HgZn4Te5 (space group I-4m2), at 8 GPa by Stillinger-Weber (force field) -> frequency of the lowest Γ-point optical mode (negative values denote imaginary frequencies) 45.44 cm-1